Calculated properties

## 3-atom magnesium cluster on the (0001) surface of ruthenium, lowest flat-lying form
r2SCAN+rVV10 results
remark: the program warned about an electronic state
shortest Mg-Mg distance in the cluster: 3.14 Å
shortest distance to a surface Ru atom: 2.60 Å
total Bader charge of the cluster: 3.41 e
Hirshfeld net spin population N↑ − N↓ of the cluster: 0.0 μ_B
E_adh, frozen free-cluster reference (positive = bound): 7.22 eV